Computed values

When hexagonal ordered InSe₀.₅S₀.₅ in No. 187 (+2% (0001) biaxial strain, out-of-plane dimension fixed) is calculated with vdW-DF-C09, the calculated smallest direct gap is 0.164 eV. When orthorhombic ordered Si₀.₅Ge₀.₅ in No. 51 (-1% biaxial strain parallel to (100)) is calculated with GFN1-xTB (tight binding), the energy relative to the unstrained cell is 2.199 meV/atom and the mean in-plane stress, positive in tension is -1.495 GPa. When orthorhombic Ti₂N₂O in No. 36 is calculated with DFT-PBEsol, the mean electron effective mass is 0.95 m_e. We ran MACE-MPA-0+D3(BJ) (machine-learned potential) on tetragonal Sn₂GeSiO₈ in No. 82 (+1.6% biaxial strain parallel to (110)) and found that its energy relative to the unstrained cell is 4.034 meV/atom and its mean in-plane stress, positive in tension is 3.734 GPa. We ran DFT-PBEsol on cubic AlGe₂TaO₆ in No. 225 and found that its volume is 11.2 Å³/atom. When orthorhombic Sr₂LuNbO₆ in No. 38 is calculated with MACE-MPA-0 (machine-learned potential), the formation energy is -3.18 eV/atom. We ran DFT-PBEsol on trigonal YInGa₂O₆ in No. 164 (-1.5% biaxial strain parallel to (0001)) and found that its strain normal to the (0001) plane is 1.647 %. We ran CHGNet 0.3.0+D3(BJ) (machine-learned potential) on CdSnMgO3 in P4mm (at 2 GPa) and found that its volume is 13.3 Å³/atom.